orthorhombic RhIrCa<sub>2</sub>N<sub>2</sub> (#47), fixed Sr<sub>2</sub>IrRhN<sub>2</sub> cell; DFT (PBEsol) (remark: without LO-TO splitting); highest zone-center phonon frequency: 864 cm-1
hexagonal Zr<sub>3</sub>N (#182); r2SCAN+SOC; formation energy: -1.05 eV/atom